Computed values

HSE06 gives Zn on Nb's site in ferroelectric LiNbO3 (space group R3c) (remark: a charge may not be stable; the carriers may be the host's own; the host's gap is unsure) a (+2/+3) thermodynamic transition level above the valence band edge of 0.29 eV and a (+2/+3) thermodynamic transition level below the conduction band edge of 4.94 eV. HISS gives Mg<sub>Hf</sub> in HfZrO<sub>4</sub> (HZO) (space group Pc) (total magnetic moment 1 μB for q = -1 and 0 μB for q = -2) (remark: one charge is never the lowest (negative U); this method missed its lab check) a (-2/-1) thermodynamic transition level above the valence band edge of 1.67 eV and a (-2/-1) thermodynamic transition level below the conduction band edge of 4.83 eV. dielectric-dependent range-separated hybrid r2SCAN gives (Cl_S–V_S) pair, both in one S plane, in free-standing trigonal-prismatic (2H) monolayer MoS<sub>2</sub> (remark: such values missed their lab check) a (0/+1) thermodynamic transition level above the valence band edge of 1.11 eV, a (0/+1) thermodynamic transition level below the conduction band edge of 1.65 eV, an ε(+1/0) vs. vacuum of -5.55 eV, a (-1/0) thermodynamic transition level above the valence band edge of 2.22 eV, a (-1/0) thermodynamic transition level below the conduction band edge of 0.53 eV and an ε(0/-1) vs. vacuum of -4.43 eV. r2SCAN+rVV10 predicts that S-site As in free-standing 1T-ZrS<sub>2</sub> single layer (remark: such values missed their lab check) has a (+1/+2) thermodynamic transition level above the valence band edge of 0.36 eV, a (+1/+2) thermodynamic transition level below the conduction band edge of 1.17 eV, an ε(+2/+1) vs. vacuum of -6.44 eV, a (-1/+1) thermodynamic transition level above the valence band edge of 0.61 eV, a (-1/+1) thermodynamic transition level below the conduction band edge of 0.92 eV and an ε(+1/-1) vs. vacuum of -6.19 eV. r2SCAN+rVV10 + SOC predicts that C adatom on a freestanding InSe monolayer (remark: the same atoms are lower as another defect; such values missed their lab check) has a (-1/0) thermodynamic transition level above the valence band edge of 1.64 eV, a (-1/0) thermodynamic transition level below the conduction band edge of 0.41 eV and an ε(0/-1) vs. vacuum of -4.60 eV. HSE06 predicts that Ti<sub>i</sub> in 4H-silicon carbide (most stable configuration of each charge state) (remark: not checked against measurements) has a (+1/+2) thermodynamic transition level above the valence band edge of 1.85 eV, a pressure coefficient of ε(+2/+1) − E<sub>V</sub> of 0 meV/GPa and a pressure coefficient of the (+2/+1) transition level relative to the conduction band, as depth below the CBM of 3 meV/GPa. r2SCAN with HSE06 band edges + a hydrogenic model with r2SCAN's band mass gives interstitial Ag in wurtzite GaN (space group P63mc) (remark: a lower state may be missing; less sure for a partly filled d or f shell; the host's gap may be too narrow) a (0/+1) thermodynamic transition level above the valence band edge of 3.19 eV and a (0/+1) thermodynamic transition level below the conduction band edge of 0.03 eV. r2SCAN+rVV10 gives H_ad–Cr_W complex, free-standing 2H-phase WSe<sub>2</sub> single layer (remark: the same atoms are lower as another defect; such values missed their lab check) a (-2/-1) thermodynamic transition level above the valence band edge of 2.28 eV, a (-2/-1) thermodynamic transition level below the conduction band edge of -0.58 eV and an ε(-1/-2) vs. vacuum of -3.06 eV. DD-RSH-CAM gives In<sub>Hf</sub> in HfO<sub>2</sub> (hafnium oxide) (space group P4<sub>2</sub>/nmc) (remark: this method missed its lab check) a (-3/-1) thermodynamic transition level above the valence band edge of 6.08 eV and a (-3/-1) thermodynamic transition level below the conduction band edge of 1.23 eV. r2SCAN predicts that Al<sub>Si</sub>–Au<sub>Si</sub> in diamond cubic silicon (space group Fd-3m) (total magnetic moment 1 μB for q = +1 and 2 μB for q = 0) (remark: the spin is unsure; depends on the cell's size; this method missed its lab check) has a (0/+1) thermodynamic transition level above the valence band edge of 0.06 eV and a (0/+1) thermodynamic transition level below the conduction band edge of 0.71 eV. HSE06 predicts that V<sub>O</sub>–H<sub>i</sub> in InGaZnO<sub>4</sub> (IGZO) (space group P2/m) (cation-ordered structure, O site coordinated by 1 Ga + 3 In, average distance 2.15 Å, total magnetic moment 0 μB for q = +3 and 1 μB for q = +2, metastable configuration for q = +2) (remark: one charge is never the lowest (negative U); the pair isn't bound at some charges; an unsure charge correction) has a (+2/+3) thermodynamic transition level above the valence band edge of 2.62 eV and a (+2/+3) thermodynamic transition level below the conduction band edge of 0.40 eV. DD-r2SCAN gives a vacancy of O next to a vacancy of O in Si2N2O (space group Cmc21) (in its lowest form at each charge) (remark: its two charges lie on unlike sites or axes; not checked against measurements) a (0/+2) thermodynamic transition level above the valence band edge of 2.14 eV, a pressure coefficient of ε(+2/0) − E<sub>V</sub> of -35 meV/GPa and a pressure coefficient of the (+2/0) transition level relative to the conduction band, as depth below the CBM of 99 meV/GPa. HSE06 gives B<sub>i</sub> in ZrO<sub>2</sub> (zirconia) (space group Pca2<sub>1</sub>) (remark: a lower state may be missing; the host's gap may be too narrow; this method missed its lab check) a (-1/+3) thermodynamic transition level above the valence band edge of 4.18 eV and a (-1/+3) thermodynamic transition level below the conduction band edge of 1.35 eV. rev-vdW-DF2 predicts that neighbouring Ga_B + V_N pair in unsupported monolayer h-BN (remark: such values missed their lab check) has a (0/+1) thermodynamic transition level above the valence band edge of 1.09 eV, an ε(+1/0) vs. vacuum of -4.88 eV, a (-1/0) thermodynamic transition level above the valence band edge of 3.26 eV and an ε(0/-1) vs. vacuum of -2.71 eV. DD-r2SCAN gives Sb<sub>Al</sub> in corundum (alumina) (total magnetic moment 1 μB for q = -1 and 0 μB for q = -2) a (-2/-1) thermodynamic transition level above the valence band edge of 8.07 eV and a (-2/-1) thermodynamic transition level below the conduction band edge of 2.08 eV. DD-RSH-CAM gives C<sub>i</sub> in 1T-hafnium disulfide (remark: a lower state may be missing; a charge may not be stable; this method missed its lab check) a (-1/0) thermodynamic transition level above the valence band edge of 1.05 eV, a (-1/0) thermodynamic transition level below the conduction band edge of 0.99 eV, a (-2/-1) thermodynamic transition level above the valence band edge of 1.23 eV and a (-2/-1) thermodynamic transition level below the conduction band edge of 0.82 eV. HSE06 gives N<sub>O</sub>–P<sub>Si</sub> in alpha-quartz silica (most stable configuration of each charge state) (remark: not checked against measurements) a (0/+1) thermodynamic transition level above the valence band edge of 1.63 eV, a pressure coefficient of ε(+1/0) − E<sub>V</sub> of 27 meV/GPa and a pressure coefficient of the (+1/0) transition level relative to the conduction band, as depth below the CBM of 78 meV/GPa. r2SCAN gives Cu<sub>Hf</sub> in hafnon (hafnium silicate) (most stable configuration of each charge state) (remark: not checked against measurements) a (-2/-1) thermodynamic transition level above the valence band edge of 1.39 eV, a pressure coefficient of ε(-1/-2) − E<sub>V</sub> of 15 meV/GPa and a pressure coefficient of the (-1/-2) transition level relative to the conduction band, as depth below the CBM of 9 meV/GPa. rev-vdW-DF2 predicts that (Cr_MoV_Se) pair in suspended monolayer 2H-MoSe<sub>2</sub> (remark: its spin or shape changed in this method; such values missed their lab check) has a (-2/-1) thermodynamic transition level above the valence band edge of 2.20 eV, a (-2/-1) thermodynamic transition level below the conduction band edge of -0.71 eV and an ε(-1/-2) vs. vacuum of -3.33 eV. HSE06 predicts that Ti<sub>i</sub> in A-type lanthanum oxide (remark: a lower state may be missing; less sure for a partly filled d or f shell; r2SCAN misplaces the host's 4f levels; the host's gap may be too narrow; this method missed its lab check) has a (+2/+4) thermodynamic transition level above the valence band edge of 3.07 eV, a (+2/+4) thermodynamic transition level below the conduction band edge of 2.20 eV, a (+1/+2) thermodynamic transition level above the valence band edge of 3.96 eV, a (+1/+2) thermodynamic transition level below the conduction band edge of 1.31 eV, a (-2/+1) thermodynamic transition level above the valence band edge of 4.91 eV and a (-2/+1) thermodynamic transition level below the conduction band edge of 0.36 eV. HSE06 predicts that Ru<sub>C</sub> in cubic diamond (carbon) (total magnetic moment 1 μB for q = +1 and 0 μB for q = 0) has a (0/+1) thermodynamic transition level above the valence band edge of 0.09 eV and a (0/+1) thermodynamic transition level below the conduction band edge of 5.20 eV. r2SCAN predicts that As<sub>N</sub> in beta-silicon nitride (space group P6<sub>3</sub>/m) (N site, CN = 3 (Si), d<sub>avg</sub> = 1.73 Å, M = 0 μB (q = +2), 1 μB (q = +1)) (remark: one charge is never the lowest (negative U); this method missed its lab check) has a (+1/+2) thermodynamic transition level above the valence band edge of 0.98 eV and a (+1/+2) thermodynamic transition level below the conduction band edge of 4.01 eV. HSE06 (relaxed in HSE06) predicts that interstitial O in amorphous In-Zn oxide (In:Zn = 1:1) (at a site where it rests at charge 0 as a peroxide ion, with O bonded to Zn at 2.16 Å, In at 2.18 Å, In at 2.30 Å, and O bonded to Zn at 2.16 Å, In at 2.16 Å, In at 2.39 Å) (remark: a learned potential made the glass; not checked against measurements, and a related check on crystals missed; one site in one model) has a (-2/0) thermodynamic transition level above the valence band edge of 1.40 eV. HSE06 gives Ru<sub>Al</sub> in wurtzite aluminum nitride (space group P6<sub>3</sub>mc) (total magnetic moment 1 μB for q = 0 and 2 μB for q = -1) (remark: the spin is unsure) a (-1/0) thermodynamic transition level above the valence band edge of 3.48 eV and a (-1/0) thermodynamic transition level below the conduction band edge of 2.12 eV.